PBEsol gives the (11-20) facet of MgHg2STe2 (P3m1, No. 156) (6.7 Å thick layer) a surface energy of 0.24 J/m².
PBEsol+D3(BJ) gives cupric oxide (CuO) (P4_2/mmc, No. 131) a density of states within about 0.2 eV of the Fermi level of 0.546 states/eV per atom and a mean Fermi velocity of 3.056 10⁵ m/s.
rVV10 gives Hg3Sb2S2Cl8 (C2/m, No. 12) a bulk modulus of 28 GPa.
SevenNet-l3i5 (machine-learned potential) gives Pb2AlGa3O8 (P1, No. 1) a volume of 15.5 Å³ per atom.
PBE predicts that the neutral Pt vacancy in stumpflite (PtSb) (supercell size: 32 atoms) has a density of states within about 0.4 eV of the Fermi level of 0.491 states/eV per atom.
PBEsol gives a slab model of the (111) surface of cobalt (Co) (approximately 8 Å thick, with Ag on the outermost Co sites) a net moment of 0.82 μB per atom.
LDA gives the (010) facet of Ge2STe (Cm, No. 8) (11.9 Å thick layer) an electron affinity of 4.22 eV.
MACE-MPA-0 (machine-learned potential) gives the (110) facet of Hf2RuNi (P4/mmm, No. 123) (9.1 Å thick layer) a surface energy of 1.68 J/m².
PBEsol gives a two-dimensional structure of Sc2Sb2Se3Te3 (remark: doubtful) an electron affinity of 4.66 eV.
PBEsol gives RuCuAl (F-43m) an energy of formation of 0.25 eV per atom.
r2SCAN gives the (11-20) surface of Sn3C2Ge (P3m1) (5.7 Å film) a density of states within about 0.2 eV of the Fermi level of 0.296 states/eV per atom.
LDA predicts that the (100) surface of TaMnGe4 (C2/m) (16.3 Å film) has a density of states within about 0.2 eV of the Fermi level of 0.575 states/eV per atom, a spin polarisation near the Fermi level of 9.35 % and a largest spin moment on one atom of 1.259 μB.
HSE06 predicts that Ga2Al3As5 (R3m, No. 160) has a calculated band gap of 1.73 eV.
PBE gives the (10-10) surface of TaN (P63/mmc) (10.1 Å film) a surface energy of 1.74 J/m².
r2SCAN predicts that a P atom occupying an O lattice site in a sheet of tungsten dioxide (WO2) (dopant: P, 12.5%) has a height between the outermost atoms of 2.927 Å, a mean distance from the doped site to its 3 nearest neighbours of 2.412 Å and a change in area per atom of 4.442 %.
r2SCAN gives Mn6AlGaC2 (Fm-3m, No. 225) (remark: doubtful: the k-mesh, or the interpolation on it, may be too coarse) a density of states within about 0.4 eV of the Fermi level of 0.495 states/eV per atom and a spin polarisation near the Fermi level of -35.48 %.